Computed values

Within r²SCAN, TiMn2 [No. 227] (spins up-up-down-down) is found to have a net spin moment of 0.00 μ_B/atom. Within HSE, MnFeCo2Pt6 [No. 11] (remark: not the ground state) is found to have a net spin moment of 1.41 μ_B/atom. Within GGA-PBEsol, Ga5Al2As5Sb2 [No. 160] (+1.5% uniaxial strain along [0001]) is found to have a strain energy of 1.887 meV/atom and a uniaxial stress (tension positive) of 1.720 GPa. Within r²SCAN, CrRh2Ni9 [No. 123] (remark: doubtful) is found to have a m_L (most magnetic element) of -0.002 μB. Ca2SiSe4 [P21/m] was studied in GGA-PBEsol, where its formation energy equals -1.30 eV per atom. Cd5Be2S6Se [No. 160] was studied in GGA-PBEsol, where its hole effective mass (harmonic mean over directions) equals 0.408 m_e. Ti4PbC2Se [P-6m2] was studied in r2SCAN+rVV10 (remark: doubtful: it includes the strain energy of another functional's geometry), where its formation energy equals -1.00 eV per atom. Within SevenNet-0 (machine-learned potential), CePtPO [No. 129] is found to have a bulk modulus of 113 GPa.